| Formula | Theory | Remark | Decadic logarithm of the forward rate coefficient in s⁻¹ at 200 °C | Decadic logarithm of the forward rate coefficient in s⁻¹ at 300 °C | Decadic logarithm of the forward rate coefficient in s⁻¹ at 400 °C | log10 of the reverse rate coefficient in s⁻¹ per surface site at 300 °C, for unit coverages of the reacting species |
|---|---|---|---|---|---|---|
| CHCCHC(ads) → 2 CHC(ads) on Rh(100) | harmonic transition-state theory on r2SCAN+rVV10//rev-vdW-DF2 | the same calculation in rev-vdW-DF2 missed its lab check on barriers | 4.3 | 5.9 | 7.1 | 1.6 |